Computed values

| Compound | Symmetry | Case | measured | Method | Result |
|---|---|---|---|---|---|
| Nb5MoC3B3 | P3m1 | at 2.5 GPa | - | PW91 | density of states within about 0.4 eV of the Fermi energy 0.437 states/eV per atom |
| Co9PtNi2 | P4/mmm | - | - | LDA | density of states within about 0.4 eV of the Fermi energy 1.161 states/eV per atom; spin polarisation in the vicinity of the Fermi level -55.99 %; largest atomic spin magnetic moment 1.646 μB |
| GdScO3 | Pnma | +1.6% uniaxial strain along [010], other dimensions held | - | r2SCAN | magnetization M 1.4 μB per atom |
| ReMnPt4Ga2 | R-3m | - | - | PET-OMat-S (machine-learned potential) | enthalpy of formation -0.2 eV/atom |
| TiMo2WTe8 | Pmm2 | +1.5% biaxial strain in the (010) plane | - | rev-vdW-DF2 | a-axis lattice constant 3.621 Å; cell parameter along the b axis 13.66 Å; unit cell dimension c 6.314 Å; theoretical density 7.677 g/cm3; mean distance to the closest neighbouring atom 2.748 Å; shortest bond length from W to its first coordination sphere 2.747 Å |
| TaWMo2As4 | P-6m2 | - | - | LDA (VWN) | calculated bandgap energy 0.0 eV |
| AgMnO2 | Cmcm | +1% biaxial strain in the (001) plane | - | MACE-MPA-0 (machine-learned potential) | cell volume per atom 14 Å3/atom |
| TaNSe | P21/c | -0.8% uniaxial strain along [010] | - | r2SCAN | cell volume per atom 15 Å3/atom |
| CoCuAl | P3m1 | - | - | SCAN | magnetization M 0.5 μB per atom |
| GeBi3SbS7 | P3m1 | - | - | rev-vdW-DF2 | enthalpy of formation -0.4 eV/atom |
| copper gallium telluride | P4/mmm | - | CuGaTe2 (I-42d): formation enthalpy = -168.2 kJ/mol, or -0.4358 eV/atom | PBEsol | enthalpy of formation -0.1 eV/atom |
| Nb2O5 | Cmmm | +1% uniaxial strain along [001] | - | PBEsol | longest Nb bond length in the first coordination shell 2.210 Å; average transverse strain -0.072 % |